## MgV2O6 in C2/m, -1.6% biaxial strain in the (001) plane
HSE results
remark: doubtful: this method may have relaxed the cell to another structure than the given one
calculated band gap: 4.24 eV

## Mg₂ZnCdS₄ in No. 82
MACE-MPA-0 (machine-learned potential) results
elastic constant C44: 30.71 GPa
Poisson's ratio (Hill average): 0.337
longitudinal speed of sound in a polycrystal: 5.218 km/s
transverse speed of sound in a polycrystal: 2.585 km/s
elastic Debye temperature: 303.4 K